At the SOGGA level, the (100) facet of ScSr₂O₃F in P4/nmm (10.1 Å thick film) (remark: doubtful: it includes the strain energy of another functional's geometry) shows a surface energy per unit area of 0.81 J/m². At the r2SCAN level, the (110) facet of ZnIr₄Nb₃ in P4/mmm (10.1 Å thick film) shows a surface energy per unit area of 2.66 J/m². According to MACE-MPA-0 (machine-learned potential), the (110) surface of Hf5Rh4Zn in P4/mmm (9.3 Å film) has a surface energy per unit area of 1.42 J/m². According to rVV10, the (001) facet of MoUC₂ in Pnma (16.5 Å thick film) (remark: doubtful: it includes the strain energy of another functional's geometry) has a surface energy per unit area of 3.17 J/m². According to HSE06, the (110) facet of ZnNiCoTi in F4̄3m (8.1 Å thick film) (remark: doubtful: it includes the strain energy of another functional's geometry) has a surface energy per unit area of 2.02 J/m². According to HSE06, the (100) facet of ZrScSi in P4/nmm (4.0 Å thick film) (remark: doubtful: it includes the strain energy of another functional's geometry) has a surface energy per unit area of 1.57 J/m². At the r2SCAN+rVV10 level, the (110) facet of CrPdO₄ in I4₁md (8.9 Å thick film) (remark: doubtful: it includes the strain energy of another functional's geometry) shows a surface energy per unit area of 1.21 J/m². At the r2SCAN level, the (101̄1) facet of PtIr₂Sc₄ in R3̄m (7.7 Å thick film) shows a surface energy per unit area of 1.76 J/m². According to HISS+SOC, the (010) facet of ZnBe₂Te₃ in Cc (18.3 Å thick film) (remark: doubtful: it includes the strain energy of another functional's geometry) has a surface energy per unit area of 0.39 J/m². According to SOGGA, the (110) facet of CrMo₃Nb₄ in P4/mmm (6.7 Å thick film) (remark: doubtful: it includes the strain energy of another functional's geometry) has a surface energy per unit area of 3.04 J/m². According to PBEsol, the (100) facet of Cu₂Pt₂Y in I4/mmm (3.7 Å thick film) has a surface energy per unit area of 1.58 J/m². According to r2SCAN, the (100) facet of WYN₃ in Ama2 (5.6 Å thick film) has a surface energy per unit area of 1.59 J/m². At the r2SCAN level, the (100) surface of Ti5MoCu2 in I4/mmm (4.4 Å film) shows a surface energy per unit area of 1.99 J/m². According to PBEsol, the (101̄0) facet of Ni₃Sc₂Si in P6₃/mmc (12.8 Å thick film) has a surface energy per unit area of 2.06 J/m². At the HSE06 level, the (100) surface of Ta5Pt in C2/m (14.4 Å film) (remark: doubtful: it includes the strain energy of another functional's geometry) shows a surface energy per unit area of 3.73 J/m². At the mBEEF level, the (100) facet of Mo₄WNb in Cmm2 (6.3 Å thick film) (remark: doubtful: it includes the strain energy of another functional's geometry) shows a surface energy per unit area of 3.35 J/m².